Formula & Case & Method & Remark & Thermochemical onset at 0 K [eV] \\
\hline
gas-phase dissociative electron attachment e⁻ + Ir(CO)(CNMe) → Ir(CO) + CNMe⁻ (as loosely held pieces) & CNMe: methyl isocyanide & B2GP-PLYP-D3(BJ)//ωB97X-D3(BJ) & not checked against measurements & 2.61 \\
gas-phase dissociative ionization e⁻ + MgCl(SMe) → Mg(SMe) + Cl⁺ + 2 e⁻ & - & ωB97M-V//ωB97X-D3(BJ) & not checked against measurements & 17.82 \\
gas-phase dissociative ionization e⁻ + Sn(NMe2) → Sn + NMe2⁺ + 2 e⁻ & - & B2GP-PLYP-D3(BJ)//ωB97X-D3(BJ) & not checked against measurements; an atom's spin-orbit lowering may be too small; a ground state's spin is unsure; the ion is taken intact, though it has a lower isomer & 11.42 \\
the gas-phase dissociative ionization e⁻ + AlMe(NMe3) → AlMe + NMe3⁺ + 2 e⁻ & - & ωB97M-V//ωB97X-D3(BJ) & not checked against measurements & 8.25 \\
electron-impact fragmentation of CrOCl4 gas into the cation CrOCl3⁺ and the atomic anion Cl⁻ & - & B2GP-PLYP-D3(BJ)//ωB97X-D3(BJ) & not checked against measurements; the double hybrid and the other functionals disagree & 5.19 \\
H-loss channel forming AlH(SiH3)⁻ in DEA to gaseous AlH2(SiH3) & - & PBE0-D3(BJ)//ωB97X-D3(BJ) & not checked against measurements & 1.87 \\
the gas-phase dissociative ionization e⁻ + CF2I2 → CFI2 + F⁺ + 2 e⁻ & - & CCSD(T)//ωB97X-D3(BJ) & - & 22.01 \\
the gas-phase dissociative electron attachment e⁻ + BClBr → BCl + Br⁻ & - & PBE0-D3(BJ)//ωB97X-D3(BJ) & not checked against measurements & -0.25 \\